Compound & Theory & Remark & Binding energy (at its deepest site, against the free atom, positive if bound) [eV] & Energy relative to the free atom (at the transition state for passing through) [eV] & Energy relative to an adatom on the pristine sheet (at its deepest site) [eV] & Energy relative to an adatom on the pristine sheet (at the transition state for passing through) [eV] \\
\hline
Sc/1H-WSe2 monolayer with one upper-face Se monovacancy (one Sc atom, no substrate) & RPBE on r2SCAN+rVV10 geometries & the same calculation in r2SCAN+rVV10 missed its lab check & 3.97 & 0.49 & -3.07 & 1.40 \\